First-principles data

Q: What does LAK give for ZrSeTe [P-3m1]?
A: The average DOS within approximately ±0.4 eV of the Fermi level is 0.168 states/eV per atom.

Task: estimate the MGGAC result for Ni3CoS4 [#215].
Answer: net magnetic moment μ 0.2 μB/atom

Task: estimate the BLYP result for BaLaLuO2 [Pmmn] (2 + 2 superlattice) (remark: doubtful: it includes the strain energy of another functional's geometry).
Answer: ΔH_f -2.3 eV/atom

Task: estimate the DFT-PBEsol result for Ga2S2Te [#109].
Answer: median ħω of optical transitions 4.944 eV